Simulation summary

At the SevenNet-l3i5 (machine-learned potential) level, Cd2 Pb1 Se4 Sn1 in Pmmm shows an enthalpy of formation of -0.47 eV/atom.
According to WC, Li1 Pd1 Tl1 Zr1 in P$\bar{4}$3m (remark: doubtful: it includes the strain energy of another functional's geometry) has an enthalpy of formation of -0.39 eV/atom.
According to OFR2, Al2 Ni1 Pd6 in Fmmm (remark: doubtful: it includes the strain energy of another functional's geometry) has an enthalpy of formation of -0.54 eV/atom.
According to LDA, HfZr3Co4 in Pmmm (remark: doubtful: it includes the strain energy of another functional's geometry) has an enthalpy of formation of -0.36 eV/atom.